DFT results

r2SCAN run on tetragonal LaPtCuSn2 (space group I-4m2, No. 119) finished: n(La 5d) per atom summed over filled states = 2.1, occupied La 5d band center relative to the Fermi level = -2.15 eV, n(La 4f) per atom summed over filled states = 0.2, occupied La 4f band center relative to the Fermi level = -1.70 eV, n(Pt 5d) per atom summed over filled states = 9.1, occupied Pt 5d band center relative to the Fermi level = -3.37 eV
r2SCAN run on Cs2RbSiF7 (space group Cmmm) finished: n(F 2p) per atom summed over filled states = 5.7, centroid of the occupied F 2p PDOS (E_VBM = 0) = -2.92 eV
r2SCAN+rVV10 run on Ba8PdGa2 (space group C2/m) finished: n(Ga 4p) per atom summed over filled states = 3.2, occupied Ga 4p band center relative to the Fermi level = -0.88 eV
r2SCAN+rVV10 run on Ba2AgHfSe5 (space group Cmc21) finished: n(Ag 4d) per atom summed over filled states = 9.7, occupied Ag 4d band center relative to the Fermi level = -3.89 eV, n(Ba 5p) per atom summed over filled states = 6.0, occupied Ba 5p band center relative to the Fermi level = -12.50 eV, n(Hf 5d) per atom summed over filled states = 2.6, n(Se 4p) per atom summed over filled states = 4.9
r2SCAN+rVV10 run on cubic La4O (space group Pm-3m, No. 221) finished: n(La 5d) per atom summed over filled states = 2.1, occupied La 5d band center relative to the Fermi level = -1.00 eV, n(La 4f) per atom summed over filled states = 0.1, occupied La 4f band center relative to the Fermi level = -1.36 eV, n(O 2p) per atom summed over filled states = 4.7, occupied O 2p band center relative to the Fermi level = -4.70 eV
r2SCAN+rVV10 run on Sr6As2PI3 (space group C2/m) finished: n(As 4s) per atom summed over filled states = 1.8, centroid of the occupied As 4s PDOS (E_VBM = 0) = -8.63 eV, n(As 4p) per atom summed over filled states = 5.0, centroid of the occupied As 4p PDOS (E_VBM = 0) = -0.51 eV, n(P 3p) per atom summed over filled states = 5.0, centroid of the occupied P 3p PDOS (E_VBM = 0) = -0.62 eV
r2SCAN run on tetragonal CaPdGa5 (space group P4/mmm, No. 123) finished: n(Pd 4d) per atom summed over filled states = 9.2, occupied Pd 4d band center relative to the Fermi level = -4.25 eV, n(Ga 4s) per atom summed over filled states = 1.2, occupied Ga 4s band center relative to the Fermi level = -6.15 eV, n(Ga 4p) per atom summed over filled states = 2.1, occupied Ga 4p band center relative to the Fermi level = -3.37 eV
r2SCAN run on tetragonal La3MnPd12 (space group P4/mmm, No. 123) finished: n(Pd 4d) per atom summed over filled states = 9.3, occupied Pd 4d band center relative to the Fermi level = -2.58 eV
r2SCAN run on tetragonal Zr2TiInC (space group P4/mmm, No. 123) finished: n(In 5p) per atom summed over filled states = 2.6, occupied In 5p band center relative to the Fermi level = -2.35 eV, n(C 2p) per atom summed over filled states = 3.4, occupied C 2p band center relative to the Fermi level = -3.48 eV
r2SCAN run on hexagonal ZrNi2Ga3 (space group P6/mmm, No. 191) finished: n(Ga 4p) per atom summed over filled states = 2.5, occupied Ga 4p band center relative to the Fermi level = -4.25 eV
r2SCAN+rVV10 run on triclinic C20H30N2O6P2 (space group P-1, No. 2) finished: n(O 2p) per atom summed over filled states = 4.8, centroid of the occupied O 2p PDOS (E_VBM = 0) = -3.40 eV, n(N 2p) per atom summed over filled states = 3.6, centroid of the occupied N 2p PDOS (E_VBM = 0) = -2.96 eV
r2SCAN+rVV10 run on orthorhombic LaY3Bi4 (space group Cmmm, No. 65) finished: n(Bi 6p) per atom summed over filled states = 3.8, occupied Bi 6p band center relative to the Fermi level = -2.16 eV
r2SCAN run on HfPd5Si (space group P4/mmm) finished: n(Hf 5d) per atom summed over filled states = 2.7, occupied Hf 5d band center relative to the Fermi level = -3.88 eV, n(Pd 4d) per atom summed over filled states = 9.3, occupied Pd 4d band center relative to the Fermi level = -4.06 eV, n(Si 3p) per atom summed over filled states = 2.8, occupied Si 3p band center relative to the Fermi level = -4.67 eV
r2SCAN run on CuPN2 (space group I-42d) finished: n(Cu 3d) per atom summed over filled states = 9.8, centroid of the occupied Cu 3d PDOS (E_VBM = 0) = -1.24 eV, n(P 3p) per atom summed over filled states = 1.4, centroid of the occupied P 3p PDOS (E_VBM = 0) = -8.58 eV, n(N 2p) per atom summed over filled states = 4.2, centroid of the occupied N 2p PDOS (E_VBM = 0) = -5.89 eV
r2SCAN run on Ca3GaSn12 (space group P4/mmm) finished: n(Ga 4s) per atom summed over filled states = 1.7, occupied Ga 4s band center relative to the Fermi level = -4.56 eV, n(Ga 4p) per atom summed over filled states = 1.5, occupied Ga 4p band center relative to the Fermi level = -4.36 eV, n(Sn 5s) per atom summed over filled states = 1.7, occupied Sn 5s band center relative to the Fermi level = -6.72 eV
r2SCAN+rVV10 run on tetragonal Ba6As3O2 (space group I4/mmm, No. 139) finished: n(O 2p) per atom summed over filled states = 5.3, occupied O 2p band center relative to the Fermi level = -2.17 eV
r2SCAN run on orthorhombic RbSiH5 (space group Ima2, No. 46) finished: n(Rb 4p) per atom summed over filled states = 6.0, centroid of the occupied Rb 4p PDOS (E_VBM = 0) = -10.56 eV, n(Si 3p) per atom summed over filled states = 2.6, centroid of the occupied Si 3p PDOS (E_VBM = 0) = -3.87 eV, n(H 1s) per atom summed over filled states = 1.2, centroid of the occupied H 1s PDOS (E_VBM = 0) = -3.18 eV
r2SCAN run on orthorhombic Sm(OH)2Cl (space group Pnma, No. 62) finished: n(Cl 3p) per atom summed over filled states = 5.5, centroid of the occupied Cl 3p PDOS (E_VBM = 0) = -1.34 eV
r2SCAN+U+rVV10 run on monoclinic CuGeO3 (copper metagermanate) (space group C2/m, No. 12) finished: n(O 2p) per atom summed over filled states = 5.0, centroid of the occupied O 2p PDOS (E_VBM = 0) = -3.02 eV
r2SCAN run on orthorhombic BaNiIn4 (space group Pmma, No. 51) finished: n(In 5p) per atom summed over filled states = 2.2, occupied In 5p band center relative to the Fermi level = -3.05 eV
r2SCAN run on rhombohedral Ag2SnSe2 (space group R-3m, No. 166) finished: n(Ag 4d) per atom summed over filled states = 9.8, occupied Ag 4d band center relative to the Fermi level = -4.64 eV, n(Sn 5s) per atom summed over filled states = 1.9, occupied Sn 5s band center relative to the Fermi level = -6.35 eV, n(Sn 5p) per atom summed over filled states = 1.7, n(Se 4p) per atom summed over filled states = 4.7
r2SCAN run on tetragonal La2Ag2Ti3O10 (space group I4/mmm, No. 139) finished: n(Ag 4d) per atom summed over filled states = 9.9, centroid of the occupied Ag 4d PDOS (E_VBM = 0) = -1.40 eV, n(La 5d) per atom summed over filled states = 1.1, centroid of the occupied La 5d PDOS (E_VBM = 0) = -3.10 eV, n(La 4f) per atom summed over filled states = 0.2, centroid of the occupied La 4f PDOS (E_VBM = 0) = -2.03 eV
r2SCAN+rVV10 run on tetragonal V3O6(AsO4) (space group P-4m2, No. 115) finished: n(O 2p) per atom summed over filled states = 4.7, centroid of the occupied O 2p PDOS (E_VBM = 0) = -2.86 eV
r2SCAN+rVV10 run on rocksalt lead(II) selenide (space group Fm-3m, No. 225) finished: n(Pb 6s) per atom summed over filled states = 1.9, centroid of the occupied Pb 6s PDOS (E_VBM = 0) = -7.59 eV, n(Pb 6p) per atom summed over filled states = 1.6, n(Se 4p) per atom summed over filled states = 4.6, centroid of the occupied Se 4p PDOS (E_VBM = 0) = -2.50 eV
r2SCAN run on monoclinic Ti8GeSb2 (space group C2/m, No. 12) finished: n(Ti 3d) per atom summed over filled states = 3.0, occupied Ti 3d band center relative to the Fermi level = -1.44 eV, n(Ge 4s) per atom summed over filled states = 1.4, occupied Ge 4s band center relative to the Fermi level = -9.15 eV, n(Ge 4p) per atom summed over filled states = 3.3, occupied Ge 4p band center relative to the Fermi level = -3.10 eV
r2SCAN run on Hf3RuAl3Si2 (space group P-62m) finished: n(Si 3p) per atom summed over filled states = 3.0, occupied Si 3p band center relative to the Fermi level = -4.10 eV
r2SCAN+rVV10 run on cubic CoTh6Cl15 (space group Im-3m, No. 229) finished: n(Cl 3p) per atom summed over filled states = 5.3, centroid of the occupied Cl 3p PDOS (E_VBM = 0) = -5.05 eV
r2SCAN run on Ba3ZnIn2 (space group Cmmm) finished: n(In 5p) per atom summed over filled states = 2.7, occupied In 5p band center relative to the Fermi level = -1.04 eV
r2SCAN+rVV10 run on Cs2Sc2US6 (space group C2/m) finished: n(Cs 5p) per atom summed over filled states = 6.0, centroid of the occupied Cs 5p PDOS (E_VBM = 0) = -9.15 eV, n(Sc 3d) per atom summed over filled states = 1.6, n(U 6d) per atom summed over filled states = 2.4, n(U 5f) per atom summed over filled states = 2.9, centroid of the occupied U 5f PDOS (E_VBM = 0) = -0.75 eV
r2SCAN+rVV10 run on monoclinic C12H8CuN2O4 (space group C2/c, No. 15) finished: n(N 2p) per atom summed over filled states = 3.5, centroid of the occupied N 2p PDOS (E_VBM = 0) = -5.35 eV, n(H 1s) per atom summed over filled states = 0.7, centroid of the occupied H 1s PDOS (E_VBM = 0) = -6.28 eV, n(Cu 3d) per atom summed over filled states = 9.3, centroid of the occupied Cu 3d PDOS (E_VBM = 0) = -2.19 eV
r2SCAN run on monoclinic EuAgScS3 (space group C2/m, No. 12) finished: n(S 3p) per atom summed over filled states = 4.8, occupied S 3p band center relative to the Fermi level = -4.06 eV
r2SCAN run on LaMn3Ge2 (space group P63/mmc) finished: n(La 5d) per atom summed over filled states = 2.2, occupied La 5d band center relative to the Fermi level = -2.30 eV, n(La 4f) per atom summed over filled states = 0.2, occupied La 4f band center relative to the Fermi level = -1.52 eV, n(Mn 3d) per atom summed over filled states = 5.6, occupied Mn 3d band center relative to the Fermi level = -3.34 eV